Calculated properties

r2SCAN on HSE06 geometries gives a nearest-neighbor Sc_{Al}–Ge_{Al} pair in w-aluminum nitride (charge 0, spin 1/2, about C1 symmetry, nucleus: N with 2 Al at 1.84 to 1.86 Å, 1 Ge at 1.89 Å and 1 Sc at 2.08 Å, 1.89 Å from the atom with the most spin) (remark: this charge is never the stable one) a spin density integrated over the atom's Voronoi cell of 0.110 electrons. r2SCAN on HSE06 geometries gives a Hg_{C} center in cubic diamond (carbon) (charge +1, spin 3/2, about Td symmetry, nucleus: C with 4 C at 1.54 to 1.56 Å, 2.56 Å from the atom with the most spin, mean of 12 alike) a spin density integrated over the atom's Voronoi cell of 0.016 electrons.